Calculated properties

Ag4Al3MgSr2 (P-4m2)
functional: r2SCAN
density of states at the Fermi level: 0.56 per eV per atom

scheelite-type europium(II) molybdate
functional: r2SCAN
shear modulus: 39.2 GPa
E-modulus: 101 GPa
ν: 0.29
theoretical density: 6.22 g/cm^3
bulk modulus: 79.4 GPa
elastic anisotropy index Aᵁ: 0.62

PPd5Sn (P4/mmm)
functional: r2SCAN
electric field gradient Vzz at Sn: 2.86 ×10²¹ V/m²
(Vxx − Vyy)/Vzz at the Sn site: 0.00
electric field gradient Vzz at P: 0.67 ×10²¹ V/m²
(Vxx − Vyy)/Vzz at the P site: 0.00

AsLaORh (P4/nmm)
functional: r2SCAN
shear modulus: 43.9 GPa
E-modulus: 114 GPa
ν: 0.30
theoretical density: 7.56 g/cm^3
bulk modulus: 95.3 GPa
elastic anisotropy index Aᵁ: 0.33

Li2MgO20Ti9 (Pm)
functional: r2SCAN
first-neighbor distance r(Ti–O): 1.76 Å
first-neighbor distance r(Li–O): 1.93 Å
first-neighbor distance r(Mg–O): 1.99 Å

ScTe4Zr (P2/m)
functional: r²SCAN+rVV10
real part of the dielectric constant at a wavelength of 633 nm: 1.7
imaginary part of the dielectric constant at a wavelength of 633 nm: 13

Cu2LaNi3 (P6/mmm)
functional: r2SCAN
partial DOS of La 5d states at EF per eV and La atom: 0.42
partial DOS of La 4f states at EF per eV and La atom: 0.039
partial DOS of Ni 3d states at EF per eV and Ni atom: 0.66
partial DOS of Cu 3d states at EF per eV and Cu atom: 0.086

Rh2Pt8Zn (C2/m)
functional: r2SCAN
stiffness matrix element C44: 103 GPa
stiffness matrix element C55: 64.6 GPa
stiffness matrix element C66: 107 GPa
stiffness matrix element C15: -9.9 GPa
stiffness matrix element C25: 1.1 GPa
stiffness matrix element C35: 7.5 GPa